Calculated properties

With r2SCAN, we obtain for hexagonal AlCuTi in P-62m an average Ti Bader charge of 1.18 e, an average Cu Bader charge of -2.05 e and an average Al Bader charge of 0.87 e.
With r2SCAN, we obtain for cubic GaCaF6 in Fm-3m an average Ca Bader charge of 1.72 e, an average Ga Bader charge of 2.23 e and an average F Bader charge of -0.66 e.